Calculated properties

r2SCAN+D3(BJ) gives Hf₂SnSSe₅ in P3m1 a lowest optical phonon at the zone centre (negative if imaginary) of 17.42 cm⁻¹.
r2SCAN+D3(BJ)-ATM gives CdZn₂S₃ in Cc (remark: doubtful: it includes the strain energy of another functional's geometry) a formation energy of -0.96 eV per atom.